First-principles data

We ran DFT-PBEsol on the band of the Al-N stretch of NH2 bonded to Al (mixed with the motion of the slab's own bonds; 2 modes per cell) at the reacting site before the step N-H* + SiMe3(NMe2) → N-SiMe3* + HNMe2 on (NH2 + H)/AlN(10-10) at full coverage (one NH2 atop each surface Al, one H atop each surface N) (slab model with a cell area of 0.9 nm²) and found that its harmonic wavenumber (intensity-weighted mean) is 707 cm-1. When the gas-phase reaction InEt3 + H2O → InEt2(OH) + C2H6 is calculated with transition-state theory on ωB97M-V//PBE0-D3(BJ) (remark: not checked against measurements; the barrier from the reactants' complex may be much higher), the log10 of the rate per molecule in s⁻¹ under 100 Pa of the co-reactant (200 °C) is -1.7, the log10 of the rate per molecule in s⁻¹ under 100 Pa of the co-reactant (300 °C) is -1.0 and the log10 of the rate per molecule in s⁻¹ under 100 Pa of the co-reactant (400 °C) is -0.5. When interstitial chlorine in amorphous Ga2O3 (at a site where it rests at charge -1 as a chloride ion, with Cl bonded to Ga at 2.30 Å, Fermi level at the conduction band minimum, against ½Cl2) is calculated with DFT-HSE06 (remark: a learned potential made the glass; not checked against measurements; one site in one model), the formation energy (charge -1) is -1.04 eV. We ran RPBE//r2SCAN+rVV10 on the removal of one surface atom as Ti(g) on rearranged form of bare C54-TiSi2(001), after adsorbing 11.5 H per nm² (1.57 nm² cell) (remark: not checked against measurements; a rebuilt layer, which a real surface needn't reach; an upper bound) and found that its removal energy (at the easiest site found, with any ligands taken from the surface) is 6.58 eV. We ran DFT-PBEsol on off-center substitutional C at the Si site in RuSi [Pm-3m, cubic] (remark: not checked against measurements) and found that its formation energy relative to that of C's most stable site (extreme Ru-rich limit, where a native defect costs no energy) is 0.00 eV, its formation energy relative to that of C's most stable site (extreme Si-rich limit, where a native defect costs no energy) is 1.54 eV and its formation energy relative to that of C's most stable site (chemical potentials midway between their two extremes) is 0.00 eV. We ran ωB97M-V//ωB97X-D3(BJ) on the gas-phase ligand exchange SiF4 + Si2H6 → SiHF3 + SiH3SiH2F (remark: not checked against measurements) and found that its reaction enthalpy at 298 K is 26.0 kJ/mol, its Gibbs energy of reaction at 100 °C and 1 bar is 14.6 kJ/mol, its Gibbs energy of reaction at 200 °C and 1 bar is 11.8 kJ/mol, its Gibbs energy of reaction at 300 °C and 1 bar is 9.2 kJ/mol and its Gibbs energy of reaction at 400 °C and 1 bar is 6.5 kJ/mol. We ran r2SCAN+rVV10 on one Ag atom on free-standing monolayer InSe with one Se vacancy in the upper face (where it lands from below) and found that its Bader charge of Ag is 0.44 e, its Hirshfeld moment of Ag is 0.00 μB, its net spin moment is 1 μB and its shortest Ag-Se distance is 2.66 Å. When MoCl5 adsorbed on a full inhibitor layer of phenylphosphonic acid (bound by PhPO3H2 + OH* → PC6H6O3* + H2O; 3.4 per nm²), less one molecule per cell, on amorphous SiO2 with 4.1 OH per nm² (1.45 nm² cell, gas at 10 Pa) is calculated with transition-state theory on rev-vdW-DF2//r2SCAN+rVV10 (remark: not checked against measurements; one patch of a glass that a learned potential made; the slab has a lower form; with estimated vibrations), the log10 of the equilibrium fractional coverage by the intact molecule, ignoring reactions (400 °C) is -2.0. When the first intermediate in the aqueous cleavage of the Si-O bond of SiH2(OSiH3)-OSiH3 (a cluster model of hydrogen silsesquioxane) by water (3 further explicit waters, in pure water, associative path; at this point: adduct) is calculated with B3LYP-D4/C-PCM, the Si-O distance (bond to the leaving group) is 1.706 Å. We ran DFT-HSE06 on near-interfacial V_O in an amorphous ZrO2/Al2O3 bilayer, both layers amorphous (layer: amorphous ZrO2, distance from interface 2: 4.1 Å, bonded atoms: 3 Zr) (remark: one site in one model; a metastable level; the glass itself may hold the carrier; not converged with the cell's size; a lower structure may be missing; this method missed its lab check) and found that its transition level above valence band of amorphous ZrO2 (+2/+1) is 4.33 eV, its transition level below conduction band of amorphous ZrO2 (+2/+1) is 0.73 eV, its transition level above valence band of amorphous Al2O3 (+2/+1) is 3.95 eV and its transition level below conduction band of amorphous Al2O3 (+2/+1) is 1.48 eV. When interstitial H near the interface of SiO2 on Si0.75Ge0.25(110) strained to Si (0.1 Å into the Si0.75Ge0.25 from interface 2, bonded to 1 O at charge +1, bonded to 1 Si at charge -1) is calculated with DFT-HSE06 (remark: one site in one model; a metastable level; its depth differs with its charge; this method missed its lab check), the transition level above valence band of Si0.75Ge0.25 (+1/0) is 0.89 eV, the transition level below conduction band of Si0.75Ge0.25 (+1/0) is 0.00 eV, the transition level above valence band of amorphous SiO2 (+1/0) is 4.76 eV and the transition level below conduction band of amorphous SiO2 (+1/0) is 2.71 eV. We ran DFT-HSE06 on a substitutional antimony impurity at the boron site (SbB) in c-BP (charge state q = 0) (remark: rough, as its electronic state depends on the k-points) and found that its distance from Sb to P (the 4 nearest P) is 2.38 Å and its stretching force constant between Sb and P (the 4 nearest P) is 13.1 eV/Å².